## Ba2InO3F (P4/nmm), Mg atom occupying an In lattice site (MgIn), in the growth that favours it most
r2SCAN with HSE06 band edges results
remark: further charges may be stable
defect formation energy with E_F halfway between the VBM and CBM: -0.30 eV

## HfZrCo (Fmmm)
r2SCAN results
T_CW: -46 K
minimum spin-wave velocity: 50 km s⁻¹

## HfZr3O8 (I-42m), Al atom occupying a Zr lattice site (AlZr), site 2b at 0 0 0.5, in the growth that favours it most
r2SCAN with HSE06 band edges results
defect formation energy with E_F halfway between the VBM and CBM: 0.53 eV

## GeAs4Te7 (P-3m1), holes
r2SCAN + SOC results
remark: The undoped crystal's own electrons and holes change the coefficient by 10 μV/K or more up to 10¹⁸ per cm³ at 300 K, up to 10¹⁹ at 600 K and up to 10²⁰ at 900 K, and the second set's often at heavier doping and lower temperature too. Those values, of which some even have their sign reversed, hang on the gap, and on giving electrons and holes the same relaxation time. r2SCAN usually makes a gap too narrow
peak thermoelectric power factor per relaxation time at 300 K: 16 ×10¹⁰ W/(m K² s)
peak thermoelectric power factor per relaxation time at 600 K: 29 ×10¹⁰ W/(m K² s)
peak thermoelectric power factor per relaxation time at 900 K: 33 ×10¹⁰ W/(m K² s)

## AlAs/In0.4375Al0.5625P on GaAs(001)
HSE06 + SOC results
conduction-band offset (second layer minus the first layer): 0.023 eV

## NaTlMnCl4 (P2_1/m)
r2SCAN + SOC results
magnetocrystalline anisotropy energy per unit volume: 0.015 MJ/m³

## amorphous NbYO4 on top of GaN
r2SCAN with hybrid band edges results
remark: a learned potential made the glass; this method failed a lab check: barrier for electrons
conduction band offset (CBO, barrier for electrons): 1.099 eV

## Rh2IrPt9 (P4/mmm)
r2SCAN + SOC results
magnetocrystalline anisotropy energy per unit volume: -0.28 MJ/m³
magnetocrystalline energy: -0.077 meV per magnetic atom
spin-only magnetisation: 0.16 T

## monoclinic LaTaO4 (P21/c), La vacancy
HSE06 results
E(2+/3+) - E_VBM: 0.57 eV

## non-crystalline InGaZnO4, Se(Ga)
HSE06 results
remark: this method failed its lab check; a learned potential made the glass
site-to-site standard deviation of the ε(+3/+2) transition level relative to the valence band maximum: 0.41 eV
site-to-site standard deviation of the ε(+3/+1) transition level relative to the valence band maximum: 0.24 eV

## SrCo2AsN (Cmcm)
r2SCAN + SOC results
magnetocrystalline anisotropy energy per unit volume: 0.0025 MJ/m³
magnetocrystalline energy: 0.0006 meV per magnetic atom

## Sc2RhPt (P4/mmm)
r2SCAN results
electric field gradient V_zz at Pt: 2.05 ×10²¹ V/m²
EFG asymmetry (Pt): 0.00

## Pd (Fm-3m)
r2SCAN results
stiffness constant D in the magnon dispersion E = Dq²: 980 meV Å²
exchange stiffness constant: 11 pJ/m

## monoclinic zirconia, Gd atom occupying a Zr lattice site (GdZr), in the growth that favours it most
r2SCAN with HSE06 band edges results
energy of formation for net charge -1 with the electron chemical potential at the VBM: 2.80 eV

## Ni2W(CN)8 (I4/mcm)
r2SCAN + SOC results
remark: The undoped crystal's own electrons and holes change the coefficient by 10 μV/K or more up to 10¹⁸ per cm³ at 900 K, and the second set's often at heavier doping and lower temperature too. Those values hang on the gap, and on giving electrons and holes the same relaxation time. r2SCAN usually makes a gap too narrow
conductivity-to-relaxation-time ratio (undoped, c direction, 900 K): 0.0056 ×10¹⁸ per Ω m s

## Ba3LaIrO6 (R-3c), 193Ir Mössbauer spectrum
r2SCAN results
iridium quadrupole splitting Δ: 0.84 mm/s
electric field gradient V_zz at Ir: 5.46 ×10²¹ V/m²
EFG asymmetry (Ir): 0.00

## ZrTaAu (P4/nmm)
r2SCAN results
electric field gradient V_zz at Au: -15.6 ×10²¹ V/m²
EFG asymmetry (Au): 0.00
absolute value of the nuclear quadrupole coupling constant of gold: 206 MHz
max. NQR freq. (Au): 103 MHz

## Ba6RuAg (P-31c), 99Ru Mössbauer spectrum
r2SCAN results
isomer shift at Ru nuclei with respect to a metallic Ru absorber: 0.13 mm/s
ruthenium nuclear quadrupole coupling e²Qq: 0.01 mm/s
electric field gradient V_zz at Ru: 0.129 ×10²¹ V/m²
EFG asymmetry (Ru): 0.00

## C(111) (Fd-3m)/Cs2TeCl6(111) (Fm-3m) interface
r2SCAN+rVV10 results
shortest interfacial contact distance: 3.27 Å

## K2PaNpTe4 (P2/m)
r2SCAN+rVV10 results
energy above the ground-state hull: 12 meV atom⁻¹

## RbNaBiF6 (P-31c)
r2SCAN results
volume per atom: 20 Å3/atom

## Zr3Rh2IrZn3 (P-62m)
r2SCAN results
electric field gradient V_zz at Ir: 14.5 ×10²¹ V/m²
EFG asymmetry (Ir): 0.00
absolute value of the nuclear quadrupole coupling constant of iridium: 285 MHz
max. NQR freq. (Ir): 143 MHz

## FeRuTe4 (P2/m), holes
HSE06 + SOC results
peak thermoelectric power factor per relaxation time at 300 K: 4.8 ×10¹⁰ W/(m K² s)
peak thermoelectric power factor per relaxation time at 600 K: 12 ×10¹⁰ W/(m K² s)
peak thermoelectric power factor per relaxation time at 900 K: 19 ×10¹⁰ W/(m K² s)

## Ba8In3 (P-1)
r2SCAN results
Curie point T_c: 78 K
mean-field estimate of the ordering temperature: 89 K
T_CW: 88 K

## Sr3Cr2NbO9 (P-3m1)
r2SCAN results
T_CW: -222 K

## Ge0.875Sn0.125/Si0.15625Ge0.84375 on Ge(001)
HSE06 + SOC results
remark: the electron barrier from the first layer into the second missed its lab check
conduction-band offset (second layer minus the first layer): 0.074 eV
theoretical energy gap of the first layer: 0.461 eV

## 3R-calcium disilicide (R-3m), holes
HSE06 + SOC results
peak thermoelectric power factor per relaxation time at 300 K: 0.51 ×10¹⁰ W/(m K² s)
peak thermoelectric power factor per relaxation time at 600 K: 1.7 ×10¹⁰ W/(m K² s)
peak thermoelectric power factor per relaxation time at 900 K: 2.2 ×10¹⁰ W/(m K² s)

## WMo2Te6 (P3m1)
r2SCAN + SOC results
SOC-induced valence-band spin splitting: 520 meV

## epitaxial BaTiO3 on top of Ge(001), with 0 added O atoms
r2SCAN with HSE06 band edges results
remark: this method failed its lab check
valence band offset (VBO, barrier for holes): 2.82 eV
internal photoemission threshold: 0.81 eV

## Cd4Al6O12S (I-43m), holes
HSE06 + SOC results
remark: The holes are so heavy that they may hop rather than move in bands, which the calculation assumes
thermopower at 300 K for a doping level of 1e+18 cm⁻³: 844 μV K⁻¹
thermopower at 300 K for a doping level of 1e+19 cm⁻³: 646 μV K⁻¹
thermopower at 300 K for a doping level of 1e+20 cm⁻³: 447 μV K⁻¹
thermopower at 300 K for a doping level of 1e+21 cm⁻³: 247 μV K⁻¹

## Ti4MnPd (P4/mmm)
r2SCAN results
maximum spin-wave velocity: 20 km s⁻¹
minimum spin-wave velocity: 16 km s⁻¹

## CuIn4 (I4/mmm)
r2SCAN results
energy above the ground-state hull: 30 meV atom⁻¹